Calculated properties

At the DFT (PBEsol) level, tetragonal ZrNbV₂Ge₂ (space group No. 99) shows a basal-plane ρλ of 13.81 10⁻¹⁶ Ω m², a ρλ figure of merit for c-axis transport of 24.00 10⁻¹⁶ Ω m² and a ν (Hill average) of 0.333.

According to DFT (PBEsol), hexagonal Hf₄CuGaC₂ (space group No. 187) has a softest optical mode frequency at q = 0 (negative if unstable) of 37.06 cm^-1.